Computed values

Zr-Cu-Sn compound ZrCuSn (P6̄m2), substitutional Pb impurity at the Sn site, 1 in every 12 substituted / DFT (r2SCAN) / N(E) within ~0.4 eV of EF: 0.419 states/eV per atom
Al₉Pt₃Ir₃W₂Mo₇ (P1) / hybrid DFT (HSE06) / N(E) within ~0.4 eV of EF: 0.524 states/eV per atom / formation energy referenced to the P3 phases of Mo₃IrPtAl₃ and W₃IrPtAl₃: 0.376 meV atom⁻¹